Calculated properties

- CO on NH<sub>2</sub>/NH-covered amorphous Si<sub>3</sub>N<sub>4</sub> (4.3 and 4.3 per nm², respectively), undissociated, 0.86 molecules/nm²: r2SCAN+rVV10 (remark: one small patch, and a learned potential made the glass; the surface is metastable, as it has a lower form; at best metastable, as a reacted form is lower in r2SCAN+rVV10) nearest nonbonded approach of adsorbate C to surface H 2.45 Å, maximum change in C–O bond length upon adsorption 0.003 Å
- benzene adsorbed on dried amorphous SiO2, with strained, exposed Si and 1.4 free OH per nm², undissociated, 0.69 molecules/nm²: r2SCAN+rVV10 (remark: one small patch, and a learned potential made the glass; the surface is metastable, as it has a lower form) nearest nonbonded approach of adsorbate C to surface H 2.24 Å